Pt₂CuIn in No. 139; optB86b-vdW; calculated VBM–CBM gap: 0.00 eV
BiGaWO6 in P312; r2SCAN+D3(BJ) (remark: without LO-TO splitting); highest-frequency Γ mode without LO–TO splitting: 799 cm^-1
K₂Li₂SnTe₄ in No. 42, +2.4% (001) biaxial strain; DFT (r2SCAN); ε(0): 10.2
Cs₂SrCdCl₆ in No. 225; PET-MAD-S 1.6+D3(BJ) (machine-learned potential); cell volume per atom: 31.8 A^3/atom
WAs₂ (tungsten diarsenide) in No. 12, -0.5% (001) biaxial strain; DFT (r2SCAN); DOS within ~0.2 eV of EF: 0.341 states/eV per atom; E(ε) − E(0): 0.740 meV atom⁻¹; average of the two in-plane principal stresses (tension taken as positive): -1.536 GPa
Mg₅Ga in No. 155; DFT (PBEsol); basal-plane resistivity due to electron-phonon scattering at room temperature: 11.99 μΩ·cm; c-axis ρe-ph at room temperature: 9.161 μΩ·cm; λep: 0.425; electron mean free path at room temperature: 11.03 nm
Y₂Ni₂Si in No. 71, constrained to the Sc₂Ni₂Si lattice; hybrid DFT (HSE06); DOS within ~0.2 eV of EF: 0.354 states/eV per atom
Pt₅Ni in No. 123; HISS; calculated VBM–CBM gap: 0.00 eV
Nb₅Pd in No. 65; DFT (r2SCAN); heat of formation: -0.10 eV/atom
Cu2HgGeSTe2Se in Cm; PET-OMat-S (machine-learned potential); heat of formation: -0.17 eV/atom
MgYGaGe₂ in No. 156; DFT (r2SCAN) (remark: doubtful); basal-plane resistivity due to electron-phonon scattering at room temperature: 61.49 μΩ·cm; c-axis ρe-ph at room temperature: 70.60 μΩ·cm; λep: 0.173; electron mean free path at room temperature: 17.51 nm
TiAlCo₄ in No. 216; DFT (r2SCAN) (remark: doubtful; without LO-TO splitting); highest-frequency Γ mode without LO–TO splitting: 393 cm^-1
HfZr₃Ta₄N₄ in No. 107; DFT (PBEsol); heat of formation: -1.24 eV/atom
Cd8S5Te3 in P3m1; DFT (r2SCAN) (remark: doubtful: the gap is so narrow that the bands may be inverted); conduction-band effective mass: 0.12 m_e
Zn2SnS2Se in P3m1; HSEsol; calculated direct band gap: 1.993 eV; harmonic average of the effective mass of holes over crystal directions: 0.583 m_e
AlAsO₄ (aluminium arsenate) in No. 82; DD-r2SCANH; calculated VBM–CBM gap: 9.39 eV
CsCdYF₆ in No. 149; DFT (PBEsol) (remark: doubtful: two programs disagree under PBEsol); elastic tensor component C33: 21.62 GPa
HfZrO₄ (HZO) in No. 12, constrained to the HfTiO₄ lattice; HISS; calculated direct band gap: 7.085 eV
Si5C in P-6m2, -3% uniaxial strain along [1-100]; MEAM (force field) (remark: without LO-TO splitting); highest-frequency Γ mode without LO–TO splitting: 856 cm^-1
Sc₄As₃Se in No. 65; hybrid DFT (HSE06); lowest optical phonon frequency at Γ (imaginary shown as negative): 105.7 cm^-1
KTlPb₂Cl₆ in No. 146; DFT (LDA) (remark: doubtful: it relaxed to a cell whose proportions differ from the given one's by over 8%; without LO-TO splitting); highest-frequency Γ mode without LO–TO splitting: 248 cm^-1
BaCaSe₂ in No. 194; HISS; lowest optical phonon frequency at Γ (imaginary shown as negative): 52.69 cm^-1
Zr₂N₂Te in No. 194, +2% (0001) biaxial strain; hybrid DFT (HSE06); calculated VBM–CBM gap: 0.00 eV
ZnMoN₂ in No. 194, -0.75% (101̄0) biaxial strain; hybrid DFT (HSE06); calculated VBM–CBM gap: 0.98 eV
ZrSnO₄ in No. 119; TM; calculated VBM–CBM gap: 3.31 eV
TaNbMo₈ in No. 65, +2% (001) biaxial strain; DFT (r2SCAN); length of lattice vector a: 4.581 Å; unit-cell edge length b: 16.26 Å; unit cell dimension c: 4.406 Å; crystal density: 10.54 g/cc; mean distance to the closest neighbouring atom: 2.712 Å; distance from niobium to the closest atom in its first coordination shell: 2.776 Å
Li₃H₃P₂ in No. 6; DFT (LDA); harmonic average of the effective mass of holes over crystal directions: 0.616 m_e
RbNaOsO₄ in No. 82; hybrid DFT (HSE06); length of lattice vector a: 6.247 Å; unit cell dimension c: 7.812 Å; crystal density: 3.951 g/cc; mean distance to the closest neighbouring atom: 2.025 Å
CsRbAl₂S₄ in No. 5; DFT (PBEsol); ε(0): 8.7
Cu2CdHfS2Se2 in Fmm2; HISS; cell volume per atom: 23.0 A^3/atom
YPd₃Al₂ in No. 191; r2SCAN+SOC; calculated VBM–CBM gap: 0.00 eV
alpha-titanium in No. 194; MACE-MPA-0 (machine-learned potential) (remark: without LO-TO splitting); highest-frequency Γ mode without LO–TO splitting: 115 cm^-1